GaAs5 (#9) (at 4 GPa) was studied in optB88-vdW, where its density of states within about 0.4 eV of the Fermi level equals 0.310 states/eV per atom.
Within vdW-DF3-opt1, Ir6WMoTi8 (#139) is found to have a density of states within about 0.4 eV of the Fermi level of 0.888 states/eV per atom.
VZr2HfN4 (#8) was studied in r²SCAN, where its density of states within about 0.4 eV of the Fermi level equals 0.270 states/eV per atom and its largest spin moment on one atom equals 1.865 μB.
NbPt3S8 (P-3m1) (+1.2% biaxial strain in the (0001) plane) was studied in v2-sregTM, where its density of states within about 0.4 eV of the Fermi level equals 0.207 states/eV per atom.
C14H8AuBi6O2 (#2) (at 3 GPa) was studied in rVV10, where its density of states within about 0.4 eV of the Fermi level equals 0.132 states/eV per atom.
Within r²SCAN, Pt4VS3Se7 (#156) is found to have a density of states within about 0.4 eV of the Fermi level of 0.239 states/eV per atom, a spin polarisation near the Fermi level of 58.52 % and a largest spin moment on one atom of 1.590 μB.
Within GGA-PBEsol, Ir3Pt5Co2Si5 (#160) (on the lattice of Co2Pt5Ni3Si5) is found to have a density of states within about 0.4 eV of the Fermi level of 0.759 states/eV per atom.
InGaAlSb3 (P1) (P1 order) was studied in GGA-PBEsol (remark: doubtful: the cells may differ in a second way, such as a distortion that only some of them made, so their differences needn't come from the stated change), where its density of states within about 0.4 eV of the Fermi level equals 0.469 states/eV per atom and its energy relative to the I4mm order equals 1.244 meV/atom.
Within GGA-PBEsol, Sn3AlY12 (#123) (+1.12% shear strain between [110] and [001]) is found to have a density of states within about 0.4 eV of the Fermi level of 1.195 states/eV per atom, an energy relative to the unstrained cell of 0.404 meV/atom and a shear stress of 0.432 GPa.
Sn2CdS3 (#63) was studied in r²SCAN, where its density of states within about 0.4 eV of the Fermi level equals 0.065 states/eV per atom.
Mo8Nb2Ta (#12) (+1% biaxial strain in the (001) plane) was studied in GGA-PBEsol, where its density of states within about 0.4 eV of the Fermi level equals 0.532 states/eV per atom, its energy relative to the unstrained cell equals 3.474 meV/atom and its mean in-plane stress, positive in tension equals 3.539 GPa.
CrTiHf2N4 (#74) was studied in GGA-PBEsol, where its density of states within about 0.4 eV of the Fermi level equals 0.405 states/eV per atom, its spin polarisation near the Fermi level equals -13.64 % and its largest spin moment on one atom equals 1.376 μB.
Re2Ba6N6O (#148) was studied in r²SCAN, where its density of states within about 0.4 eV of the Fermi level equals 0.480 states/eV per atom, its spin polarisation near the Fermi level equals -10.59 % and its largest spin moment on one atom equals 0.030 μB.
arsenic monoselenide (#36) (at 4.5 GPa) was studied in vdW-DF-C09, where its density of states within about 0.4 eV of the Fermi level equals 0.381 states/eV per atom.
Ni3AuSn2 (P63/mmc) (+1.5% biaxial strain in the (0001) plane) was studied in GGA-PBEsol, where its density of states within about 0.4 eV of the Fermi level equals 0.550 states/eV per atom, its energy relative to the unstrained cell equals 6.315 meV/atom and its mean in-plane stress, positive in tension equals 4.054 GPa.
IrFe2Mn3Si6 (#12) was studied in r2SCAN+rVV10, where its density of states within about 0.4 eV of the Fermi level equals 0.576 states/eV per atom.